{"compound": "low-density amorphous InGaZnO4 (4.75 g/cm³)", "system": "O atom (bonded to 1 In, 2 Ga and 1 Zn; to 1 In and 2 Ga without the defect; 2.68 Å from the defect) at an O vacancy (charge +2; the missing O was bonded to 2 Ga and 2 Zn; nearest metals Ga at 1.7 Å, Zn at 2.1 Å, Ga at 2.5 Å, Zn at 2.7 Å and Ga at 3.1 Å)", "method": "r²SCAN", "remark": "such values missed their lab check; a learned potential made the glass; includes a lasting rearrangement of the glass", "quadrupole coupling C_Q of ¹⁷O [MHz]": 5.01, "field-gradient asymmetry η": 0.33}
{"compound": "a-In-Ga-O (cation ratio In:Ga = 1:2)", "system": "O atom (bonded to 2 In and 1 Ga; 2.47 Å from the defect) at an O vacancy (charge +2; the missing O was bonded to 2 In and 1 Ga; nearest metals In at 2.2 Å, In at 2.3 Å, Ga at 2.8 Å, Ga at 3.3 Å and Ga at 3.5 Å)", "method": "r²SCAN", "remark": "such values missed their lab check; a learned potential made the glass; includes a lasting rearrangement of the glass", "quadrupole coupling C_Q of ¹⁷O [MHz]": 6.63, "field-gradient asymmetry η": 0.46}
{"compound": "a-In-Zn-O (cation ratio In:Zn = 5:1)", "system": "O atom (bonded to 4 In; 3.35 Å from the defect) at interstitial H (charge -1; as a hydroxyl; nearest metals Zn at 2.5 Å, In at 2.6 Å, In at 2.9 Å, In at 2.9 Å and In at 3.0 Å)", "method": "r²SCAN", "remark": "such values missed their lab check; a learned potential made the glass; it may ionize in a larger cell; metals trap two of the electrons, and in HSE06 such forms are almost never as stable as charge +1", "quadrupole coupling C_Q of ¹⁷O [MHz]": -1.77, "field-gradient asymmetry η": 0.80}
{"compound": "amorphous 3:2:1 indium-gallium-zinc oxide", "system": "O atom (bonded to 2 In, 1 Ga and 1 Zn; 2.90 Å from the defect) at interstitial H (charge +1; as a hydroxyl; nearest metals In at 2.5 Å, Zn at 2.5 Å, Zn at 2.8 Å, In at 2.9 Å and In at 3.0 Å)", "method": "HSE06 on r2SCAN geometries", "remark": "such values missed their lab check; a learned potential made the glass", "quadrupole coupling C_Q of ¹⁷O [MHz]": -2.18}
{"compound": "a-In-Zn-O (cation ratio In:Zn = 1:2)", "system": "O atom (bonded to 2 In and 2 Zn; 2.85 Å from the defect) (the lower in coupling of 2 such) at an O vacancy with two H 4.1 and 4.2 Å away (charge 0; as two H on metals; the missing O was bonded to 4 In; the metals nearest to the vacant site are In at 2.3 Å, In at 2.6 Å, In at 2.6 Å, In at 2.8 Å and Zn at 3.0 Å)", "method": "HSE06 on r2SCAN geometries", "remark": "such values missed their lab check; a learned potential made the glass", "quadrupole coupling C_Q of ¹⁷O [MHz]": 2.38}
{"compound": "a-In-Zn-O (cation ratio In:Zn = 1:3)", "system": "O atom (bonded to 2 In and 2 Zn at 1.95 to 2.21 Å), pristine, quenched model 5", "method": "HSE06 on r2SCAN geometries", "remark": "such values missed their lab check; a learned potential made the glass", "quadrupole coupling C_Q of ¹⁷O [MHz]": 2.49}
{"compound": "amorphous In-Ga-Zn oxide (In:Ga:Zn = 1:3:2)", "system": "O atom (bonded to 1 In, 1 Ga and 2 Zn at 1.95 to 2.13 Å), defect-free, quenched sample 8", "method": "HSE06 on r2SCAN geometries", "remark": "such values missed their lab check; a learned potential made the glass", "quadrupole coupling C_Q of ¹⁷O [MHz]": 2.62}
{"compound": "amorphous 2:3:1 indium-gallium-zinc oxide", "system": "O atom (bonded to 2 In and 2 Ga; 3.08 Å from the defect) at an O vacancy holding one H (charge +1; as H on metal; the missing O was bonded to 2 In and 2 Ga; nearest metals In at 2.1 Å, Ga at 2.2 Å, Ga at 2.4 Å, In at 2.5 Å and Zn at 2.9 Å)", "method": "HSE06 on r2SCAN geometries", "remark": "such values missed their lab check; a learned potential made the glass", "quadrupole coupling C_Q of ¹⁷O [MHz]": 3.51}
{"compound": "a-Ga-Zn-O (cation ratio Ga:Zn = 1:1)", "system": "O atom (bonded to 2 Ga and 2 Zn; 3.12 Å from the defect) at an O vacancy with one H 4.0 Å away (charge -1; as H on metal; the missing O was bonded to 2 Ga and 2 Zn; the metals nearest to the vacant site are Ga at 1.3 Å, Zn at 1.8 Å, Zn at 2.1 Å, Zn at 3.2 Å and Zn at 3.4 Å)", "method": "HSE06 on r2SCAN geometries", "remark": "such values missed their lab check; a learned potential made the glass; metals trap two of the electrons", "quadrupole coupling C_Q of ¹⁷O [MHz]": -1.97}
{"compound": "a-In-Ga-O (cation ratio In:Ga = 1:5)", "system": "O atom (bonded to 2 In and 1 Ga; 3.04 Å from the defect) at an O vacancy (charge 0; the missing O was bonded to 1 In and 2 Ga; nearest metals Ga at 1.5 Å, In at 1.8 Å, Ga at 2.3 Å, Ga at 3.2 Å and Ga at 3.4 Å)", "method": "r²SCAN", "remark": "such values missed their lab check; a learned potential made the glass", "quadrupole coupling C_Q of ¹⁷O [MHz]": 4.32, "field-gradient asymmetry η": 0.54}
{"compound": "amorphous In-Ga-Zn oxide (In:Ga:Zn = 3:1:1)", "system": "O atom (bonded to 2 In and 1 Zn at 1.91 to 2.12 Å), defect-free, quenched sample 6", "method": "HSE06 on r2SCAN geometries", "remark": "such values missed their lab check; a learned potential made the glass", "quadrupole coupling C_Q of ¹⁷O [MHz]": 4.52}
{"compound": "a-In-Zn-O (cation ratio In:Zn = 1:1)", "system": "O atom (bonded to 4 In at 2.06 to 2.51 Å), pristine, quenched model 5", "method": "HSE06 on r2SCAN geometries", "remark": "such values missed their lab check; a learned potential made the glass", "quadrupole coupling C_Q of ¹⁷O [MHz]": -2.56}
{"compound": "a-Ga-Zn-O (cation ratio Ga:Zn = 1:5)", "system": "O atom (bonded to 1 Ga and 3 Zn at 1.83 to 2.04 Å), pristine, quenched model 6", "method": "r²SCAN", "remark": "such values missed their lab check; a learned potential made the glass", "quadrupole coupling C_Q of ¹⁷O [MHz]": 2.77, "field-gradient asymmetry η": 0.35}
{"compound": "amorphous 5:1:6 indium-gallium-zinc oxide", "system": "O atom (bonded to 2 In and 1 Zn at 1.99 to 2.09 Å), pristine, quenched model 6", "method": "HSE06 on r2SCAN geometries", "remark": "such values missed their lab check; a learned potential made the glass", "quadrupole coupling C_Q of ¹⁷O [MHz]": 4.25}
{"compound": "amorphous 2:1:3 indium-gallium-zinc oxide", "system": "O atom (bonded to 4 In at 2.11 to 2.47 Å), pristine, quenched model 6", "method": "r²SCAN", "remark": "such values missed their lab check; a learned potential made the glass; the sign means little, as η is near 1", "quadrupole coupling C_Q of ¹⁷O [MHz]": 1.56, "field-gradient asymmetry η": 0.98}
{"compound": "a-In-Zn-O (cation ratio In:Zn = 1:5)", "system": "O atom (bonded to 5 Zn; 3.63 Å from the defect) at interstitial H (charge +1; as a hydroxyl; nearest metals Zn at 2.3 Å, Zn at 2.4 Å, Zn at 2.6 Å, Zn at 2.7 Å and Zn at 2.8 Å)", "method": "LAK on r2SCAN geometries", "remark": "such values missed their lab check; a learned potential made the glass; includes a lasting rearrangement of the glass", "quadrupole coupling C_Q of ¹⁷O [MHz]": 1.95}
{"compound": "a-Ga-Zn-O (cation ratio Ga:Zn = 1:2)", "system": "O atom (bonded to 2 Ga and 1 Zn at 1.83 to 2.05 Å), pristine, quenched model 5", "method": "r²SCAN", "remark": "such values missed their lab check; a learned potential made the glass", "quadrupole coupling C_Q of ¹⁷O [MHz]": 4.55, "field-gradient asymmetry η": 0.75}
{"compound": "amorphous In-Ga-Zn oxide (In:Ga:Zn = 2:1:2)", "system": "O atom (bonded to 2 Ga and 1 Zn; 2.60 Å from the defect) at interstitial H (charge -1; as H on metal; nearest metals Ga at 1.7 Å, In at 1.8 Å, Zn at 3.0 Å, In at 3.0 Å and Zn at 3.1 Å)", "method": "r²SCAN", "remark": "such values missed their lab check; a learned potential made the glass; usually not the lowest form at this charge; includes a lasting rearrangement of the glass", "quadrupole coupling C_Q of ¹⁷O [MHz]": 4.34, "field-gradient asymmetry η": 0.72}
{"compound": "amorphous In2O3 (a-In2O3)", "system": "O atom (bonded to 4 In; 3.85 Å from the defect) at an O vacancy holding one H (charge +1; as H on metal; the missing O was bonded to 4 In; nearest metals In at 2.3 Å, In at 2.4 Å, In at 2.5 Å, In at 2.5 Å and In at 3.0 Å)", "method": "r²SCAN", "remark": "such values missed their lab check; a learned potential made the glass", "quadrupole coupling C_Q of ¹⁷O [MHz]": -1.27, "field-gradient asymmetry η": 0.31}
{"compound": "a-Ga-Zn-O (cation ratio Ga:Zn = 5:1)", "system": "O atom (bonded to 2 Ga at 1.79 to 1.81 Å), pristine, quenched model 3", "method": "r²SCAN", "remark": "such values missed their lab check; a learned potential made the glass", "quadrupole coupling C_Q of ¹⁷O [MHz]": -5.54, "field-gradient asymmetry η": 0.71}
{"compound": "amorphous 1:4:1 indium-gallium-zinc oxide", "system": "O atom (bonded to 1 In and 2 Ga at 1.85 to 2.07 Å), pristine, quenched model 6", "method": "r²SCAN", "remark": "such values missed their lab check; a learned potential made the glass", "quadrupole coupling C_Q of ¹⁷O [MHz]": 5.95, "field-gradient asymmetry η": 0.23}
{"compound": "a-In-Zn-O (cation ratio In:Zn = 2:1)", "system": "O atom (bonded to 3 In; 1.83 Å from the defect) at an O vacancy holding two H (charge +2; as one H on metal and a hydroxyl; the missing O was bonded to 4 In; nearest metals In at 1.9 Å, In at 2.0 Å, In at 2.4 Å, In at 2.6 Å and In at 3.3 Å)", "method": "HSE06 on r2SCAN geometries", "remark": "such values missed their lab check; a learned potential made the glass; includes a lasting rearrangement of the glass", "quadrupole coupling C_Q of ¹⁷O [MHz]": 4.04}
{"compound": "amorphous 4:1:1 indium-gallium-zinc oxide", "system": "O atom (bonded to 4 In; 2.89 Å from the defect) at interstitial H (charge -1; as a hydroxyl; nearest metals Ga at 2.4 Å, In at 2.7 Å, In at 2.7 Å, In at 2.9 Å and In at 3.1 Å)", "method": "LAK on r2SCAN geometries", "remark": "such values missed their lab check; a learned potential made the glass; metals trap two of the electrons, and in HSE06 such forms are almost never as stable as charge +1; includes a lasting rearrangement of the glass", "quadrupole coupling C_Q of ¹⁷O [MHz]": -2.55}
{"compound": "a-In-Ga-O (cation ratio In:Ga = 1:1)", "system": "O atom (bonded to 2 In and 1 Ga at 1.82 to 2.12 Å), pristine, quenched model 5", "method": "r²SCAN", "remark": "such values missed their lab check; a learned potential made the glass", "quadrupole coupling C_Q of ¹⁷O [MHz]": 4.46, "field-gradient asymmetry η": 0.73}
{"compound": "a-Ga-Zn-O (cation ratio Ga:Zn = 2:1)", "system": "O atom (bonded to 1 Ga and 3 Zn; 2.84 Å from the defect) at an O vacancy holding one H (charge +1; as H on metal; the missing O was bonded to 2 Ga and 2 Zn; nearest metals Zn at 1.9 Å, Ga at 1.9 Å, Zn at 2.4 Å, Ga at 2.4 Å and Zn at 3.4 Å)", "method": "r²SCAN", "remark": "such values missed their lab check; a learned potential made the glass", "quadrupole coupling C_Q of ¹⁷O [MHz]": 1.70, "field-gradient asymmetry η": 0.38}
{"compound": "amorphous 1:3:6 indium-gallium-zinc oxide", "system": "O atom (bonded to 1 In and 3 Zn at 1.95 to 2.16 Å), pristine, quenched model 5", "method": "HSE06 on r2SCAN geometries", "remark": "such values missed their lab check; a learned potential made the glass", "quadrupole coupling C_Q of ¹⁷O [MHz]": 2.16}
{"compound": "amorphous 5:1:3 indium-gallium-zinc oxide", "system": "O atom (bonded to 2 In and 2 Zn; 3.44 Å from the defect) at an O vacancy holding two H (charge 0; as two H on metals; the missing O was bonded to 2 In and 2 Zn; nearest metals In at 2.1 Å, Zn at 2.3 Å, In at 2.4 Å, Zn at 2.6 Å and Zn at 3.7 Å)", "method": "LAK on r2SCAN geometries", "remark": "such values missed their lab check; a learned potential made the glass", "quadrupole coupling C_Q of ¹⁷O [MHz]": -1.16}
{"compound": "amorphous In-Ga-Zn oxide (In:Ga:Zn = 1:2:1)", "system": "O atom (bonded to 3 Ga; 3.06 Å from the defect) at interstitial H (charge +1; as a hydroxyl; nearest metals Ga at 2.5 Å, Ga at 2.5 Å, Zn at 2.9 Å, In at 3.0 Å and In at 4.0 Å)", "method": "HSE06 on r2SCAN geometries", "remark": "such values missed their lab check; a learned potential made the glass; includes a lasting rearrangement of the glass", "quadrupole coupling C_Q of ¹⁷O [MHz]": 4.35}
{"compound": "amorphous Ga2O3 (a-Ga2O3)", "system": "O atom (bonded to 3 Ga at 1.82 to 1.93 Å) (the lower in coupling of 2 such), pristine, quenched model 7", "method": "r²SCAN", "remark": "such values missed their lab check; a learned potential made the glass", "quadrupole coupling C_Q of ¹⁷O [MHz]": 3.55, "field-gradient asymmetry η": 0.56}
{"compound": "a-In-Ga-O (cation ratio In:Ga = 2:1)", "system": "O atom (bonded to 4 In at 2.17 to 2.29 Å), pristine, quenched model 7", "method": "HSE06 on r2SCAN geometries", "remark": "such values missed their lab check; a learned potential made the glass", "quadrupole coupling C_Q of ¹⁷O [MHz]": -2.23}
{"compound": "amorphous 1:1:2 indium-gallium-zinc oxide", "system": "O atom (bonded to 2 Ga and 1 Zn at 1.85 to 1.90 Å), pristine, quenched model 7", "method": "HSE06 on r2SCAN geometries", "remark": "such values missed their lab check; a learned potential made the glass", "quadrupole coupling C_Q of ¹⁷O [MHz]": 5.55}
{"compound": "a-In-Ga-O (cation ratio In:Ga = 3:1)", "system": "O atom (bonded to 2 In and 2 Ga at 1.93 to 2.47 Å), pristine, quenched model 7", "method": "HSE06 on r2SCAN geometries", "remark": "such values missed their lab check; a learned potential made the glass", "quadrupole coupling C_Q of ¹⁷O [MHz]": -2.47}